Calculated properties

r2SCAN run on cubic ScNiCuAl in F-43m, no. 216 finished: Ni–Al nearest-neighbor distance = 2.64 angstrom, Sc–Cu nearest-neighbor distance = 2.64 angstrom, Sc–Ni nearest-neighbor distance = 2.64 angstrom
r2SCAN run on tetragonal BaCaGa2 in P4/mmm, no. 123 (remark: metallic, and in good metals electrons carry most of the heat) finished: K/G = 1.60, vl = 3.72 km/s, transverse sound velocity = 2.17 km/s, average sound speed v_avg = 2.41 km/s, Debye temperature θD = 234 K, theoretical minimum κL = 0.48 W/m-K
r2SCAN run on Ru6Al5Ge in Cmmm finished: ΔHf = -0.7 eV per atom
r2SCAN run on orthorhombic SmNiGa2 in Cmmm, no. 65 finished: imaginary dielectric function ε2 (interband only) at 0.5 eV = 36, imaginary dielectric function ε2 (interband only) at 0.75 eV = 30, imaginary dielectric function ε2 (interband only) at 1 eV = 24, imaginary dielectric function ε2 (interband only) at 1.25 eV = 22, imaginary dielectric function ε2 (interband only) at 1.5 eV = 18, imaginary dielectric function ε2 (interband only) at 2 eV = 12
r²SCAN shifted to the HSE06 gap run on orthorhombic PtF4 in P212121, no. 19 finished: RI at 589 nm (along a) = 1.93, nb(589 nm) = 2.00, refractive index along the c axis at 589 nm = 2.02
r2SCAN run on orthorhombic YRhB4 in Pbam, no. 55 finished: mean imaginary part of the interband dielectric function from 800 to 2500 nm = 20
r2SCAN run on orthorhombic MgIn2 in Immm, no. 71 finished: volume-specific absorption cross-section σ_abs/V of a small sphere in H₂O (400–700 nm) = 3.8 μm²/μm³, volume-specific absorption cross-section σ_abs/V of a small sphere in H₂O (700–1350 nm) = 1.6 μm²/μm³
r2SCAN run on BaYIn in P4/nmm finished: avg. Bader charge (Ba) = 1.11 e, avg. Bader charge (Y) = 1.39 e, avg. Bader charge (In) = -2.50 e